Formula; Symmetry; Case; Method; Result; experiment
Zn2Pt2SnO8 (zinc platinum tin oxide); Pnnm, No. 58; temperature: 300; Boltzmann equation in r2SCAN; "Tr(κ_L)/3 at 300 K from DFT (r2SCAN) and the Boltzmann transport equation 18.99 W m-1 K-1; lowest directional κ_L at 300 K (r2SCAN) 6.14 W m-1 K-1; ratio of the largest to the smallest principal lattice thermal conductivity at 300 K calculated with r2SCAN 6.4; mean relative phonon linewidth at 300 K (r2SCAN) 0.9 %; wave-like tunneling fraction of the lattice thermal conductivity at 300 K from the Boltzmann transport equation with r2SCAN 1.38 %"; -
Mo4BS8Cl3; P-6; -; r2SCAN+rVV10; volume per atom 21 Å3/atom; -
MnF2 (manganese fluoride); Pa-3, No. 205; -; DFT-HSE06; calculated electronic band gap 4.7 eV; MnF2 (rutile, P42/mnm): band gap = 9.0 eV
(11-22)-oriented Al2Ti2SnSi2O13 surface; P312, No. 149; -; DFT-r2SCAN; γ_surf 1.3 J/m^2; -
ZrMoC2; R3m; -; DFT-r2SCAN; volume per atom 12 Å3/atom; -
intermetallic MnFe8Rh3; Pmmm, No. 47; -; DFT-r2SCAN; "elastic shear modulus 81 GPa; modulus of elasticity in tension 213 GPa"; -
Ta4ReSi3 (tantalum rhenium silicide); I4/mcm, No. 140; -; DFT-r2SCAN; "elastic shear modulus 126 GPa; modulus of elasticity in tension 322 GPa"; -
Ba2ZnS3 (barium zinc sulfide); Pnma, No. 62; -; DFT-r2SCAN; "calculated density 4.49 g/cm³; energy relative to the most stable decomposition products -15 meV atom⁻¹; cohesion energy 4.35 eV per atom"; density = 4.52 g/cm³ (orthorhombic, calculated from lattice parameters)